First-principles data

DFT-r2SCAN run on Pt at the coincidence interface of Ru(0001) with bcc Ta(110), most stable site, one solute atom per 0.76 nm², matched at 6:5 surface cells, rotated by 19.5°, Ta strained by 0.2% and -1.8% (remark: an idealized interface, with no sites tried inside the Ta) finished: shortest Pt-Ru distance from the solute = 2.66 Å, shortest Pt-Ta distance from the solute = 2.67 Å, Bader charge of the Pt solute = -0.92 e, Voronoi volume of the Pt solute = 14.8 Å³
PBEsol on r2SCAN+rVV10 geometries run on a shorted capacitor of polar (Pca21) ZrO2 (001) between Ti-ended TiN(111) electrodes, 8 cation planes thick, rock-salt TiN strained to fit the film, abrupt single-domain model, polarization counted from cubic fluorite, with 1/2 N added for each outermost cation at its top interface, at the bottom electrode (remark: the same calculation in r2SCAN+rVV10 missed its lab check; a band edge is near the Fermi level in r2SCAN+rVV10, so carriers may spill into the film; electrons in the film probably pin an interface's barrier; includes any change in the interface's bonding) finished: change in the electron barrier on polarization switching (pointing away from the electrode minus toward it) = 0.54 eV
BEEF-vdW on rescaled rev-vdW-DF2 geometries run on Ir in place of one Cu atom 3.7 Å below the Cu(110) surface (remark: the same calculation in rev-vdW-DF2 missed its lab check on pure metals) finished: substitution energy (Ir taken from solid Ir, Cu returned to solid Cu) = 0.19 eV
harmonic transition-state theory on rev-vdW-DF2 run on reaction Al(N(CH3)2)(EtCp)* → Al(EtCp)* + N(CH3)2* on Al-terminated NiAl(100) (remark: this method missed its lab check on barriers; an adsorbate's ring lies on the surface, and has nearly left its metal) finished: log10 of the forward rate constant in s⁻¹ (200 °C) = 2.5, log10 of the forward rate constant in s⁻¹ (300 °C) = 4.5, log10 of the forward rate constant in s⁻¹ (400 °C) = 5.8, log10 of the backward rate constant in s⁻¹ (300 °C, per site at unit coverages) = 5.2
PBEsol on r2SCAN geometries run on gold dialuminide (space group Fm3̄m), vacancy-mediated migration of germanium, on Al's site, paired with a vacancy of Al (remark: not checked against measurements; activation energies built on it missed their lab check) finished: migration barrier (in all three dimensions) = 0.99 eV, top of the highest hop in which the guest moves (above the lowest guest-vacancy pair) = 0.99 eV
HSE06 ΔSCF on r2SCAN+rVV10 geometries run on hydroxyl-terminated wurtzite ZnO(0001) with bridging OH at a surface density of 5.6 nm⁻², O atom (bonded to C, and to Zn of the surface; O-C 1.17 Å, O-surface Zn 2.27 Å) of intact adsorbed Mo(CO)6, coverage 0.92 per nm² (remark: not checked against measurements; the slab has an unscreened polarization field; a bond of the surface opens) finished: core-level O 1s binding-energy shift (relative to O bonded to C in gaseous hexacarbonylmolybdenum) = -3.72 eV
r2SCAN on r2SCAN+rVV10 geometries run on borosilicate glass (Si₃₀B₈O₇₂ model, Si:B = 15:4), reaction Si-O + H2 → Si-H + H-O of one molecule with one Si-O bond, at one 1.63 Å bond picked as typical, with the attacked Si bonded to 4 O, and the leaving O to 2 Si at an angle of 124° to the bond (remark: barely checked against measurements; the glass is a bond-switching model; probably about 0.2 eV too low, to judge by coupled cluster on molecules) finished: transition-state energy (relative to the free gas and the empty glass) = 2.77 eV, activation barrier (from the molecule's lowest state beside the bond) = 2.80 eV
rev-vdW-DF2 run on reaction CH₂CHCH(CH₂)O* + O* → CH₂CCH(CH₂)O* + OH* on the Ir(100) surface (remark: not checked against measurements) finished: reaction energy (each species adsorbed separately) = -0.11 eV